Compound  Symmetry  Method  Incompressibility [GPa]
BaAgN2  P4/mmm, No. 123  WC  83